aluminum-doped Hf₀.₅Zr₀.₅O₂ in the polar Pca2_1 phase, Al on 6.25% of cation sites with compensating V_O on 1.56% of O sites, epitaxial constraint: polar phase (111), biaxial strain 0%, orientation of lowest energy for this phase, 1 SQS, Hf₁₅Zr₁₅Al₂O₆₃ by r2SCAN+rVV10 => effective coordination of O atoms 3.3, average bond length of O 2.113 angstrom
zinc blende Al₀.₆₇Sc₀.₃₃N with O on 12.5% of the anion sites and compensating vacancies on 4.17% of the cation sites, stress-free, Al₃₀Sc₁₆N₄₂O₆ SQS supercell, one configuration by r2SCAN+rVV10 => effective coordination of O atoms 2.6, average bond length of O 1.871 angstrom
barium-doped Hf₀.₂₅Zr₀.₇₅O₂ in the polar Pca2_1 phase, Ba on 6.25% of cation sites with compensating V_O on 3.12% of O sites, stress-free, Zr₂₃Hf₇Ba₂O₆₂ SQS supercell, one configuration by r2SCAN+rVV10 => effective coordination of O atoms 3.2, average bond length of O 2.137 angstrom
tetragonal P42/nmc HfO₂ with Y and Nb substituting 6.25% and 6.25% of the cations, respectively, epitaxial constraint: polar phase (001), biaxial strain -2%, orientation of lowest energy for this phase, 1 SQS, Hf₂₈Y₂Nb₂O₆₄ by r2SCAN+rVV10 (remark: the tetragonal cell is distorted, and is tetragonal only on average) => effective coordination of O atoms 3.2, average bond length of O 2.112 angstrom
HfO₂ in the monoclinic P21/c phase with cation-site fractions of 6.25% Al and 3.12% Si and a compensating O-site vacancy fraction of 1.56%, stress-free, Hf₂₉Al₂SiO₆₃ SQS supercell, one configuration by r2SCAN+rVV10 => effective coordination of O atoms 3.1, average bond length of O 2.072 angstrom
tetragonal (P42/nmc) Hf0.5Zr0.5O2 with La on 6.25% of the cation sites and compensating vacancies on 1.56% of the O sites, clamped to the polar phase's (111) plane at +1% biaxial strain, in its own lowest orientation, one quasi-random Hf15Zr15La2O63 cell by r2SCAN+rVV10 (remark: the tetragonal cell is distorted, and is tetragonal only on average) => effective coordination of O atoms 3.3, average bond length of O 2.148 angstrom
polar orthorhombic (Pca21) HfO2 with Gd on 6.25% of the cation sites and Ta on 6.25% of the cation sites, stress-free, one quasi-random Hf28Gd2Ta2O64 cell by r2SCAN+rVV10 => effective coordination of O atoms 3.4, average bond length of O 2.129 angstrom
ZnO:Li,Ga (4.17 and 4.17 cat%, respectively), layered hexagonal structure with the layers fixed flat, stress-free, Zn₄₄Li₂Ga₂O₄₈ SQS supercell, one configuration by r2SCAN+rVV10 => effective coordination of O atoms 4.4, average bond length of O 2.016 angstrom
silicon-doped Hf₀.₅Zr₀.₅O₂, monoclinic P21/c polymorph, 9.38% cation-site doping, stress-free, Zr₁₅Hf₁₄Si₃O₆₄ SQS supercell, one configuration by r2SCAN+rVV10 (remark: the monoclinic phase is strongly distorted) => effective coordination of O atoms 2.9, average bond length of O 2.041 angstrom
Hf₀.₅Zr₀.₅O₂ in the tetragonal P42/nmc structure with Sb replacing 6.25% of the cations, charge-balanced by vacancies on 1.56% of the O sites, stress-free, Hf₁₅Zr₁₅Sb₂O₆₃ SQS supercell, one configuration by r2SCAN+rVV10 (remark: the tetragonal cell is distorted, and is tetragonal only on average) => effective coordination of O atoms 3.3, average bond length of O 2.139 angstrom
(La, Nb) co-doped monoclinic ZrO₂ (P21/c) with 6.25% La and 6.25% Nb on the cation sites, epitaxial constraint: polar phase (001), biaxial strain 0%, orientation of lowest energy for this phase, 1 SQS, Zr₂₈La₂Nb₂O₆₄ by r2SCAN+rVV10 => effective coordination of O atoms 3.3, average bond length of O 2.141 angstrom
Sr-doped monoclinic Hf₀.₅Zr₀.₅O₂ (P21/c) with Sr on 3.12% of cation sites and charge-compensating vacancies on 1.56% of O sites, epitaxial constraint: polar phase (111), biaxial strain +2%, orientation of lowest energy for this phase, 1 SQS, Zr₁₆Hf₁₅SrO₆₃ by r2SCAN+rVV10 => effective coordination of O atoms 3.3, average bond length of O 2.129 angstrom